[ωB97M-V/SMD//B3LYP-D4 with no outer waters] [VO(SO₄)(H₂O)₄] in aqueous solution, distorted octahedral, doublet, ligand bound by 1 sulfuryl O; ligand, in any protonation state: sulfate: Wiberg bond order from vanadium to the ligand's sulfuryl O = 0.49, Wiberg bond order between V and the oxo ligand = 2.11, lowest V–H2O bond order (Wiberg) = 0.17, highest Wiberg bond index (WBI) between V and a coordinated water molecule = 0.37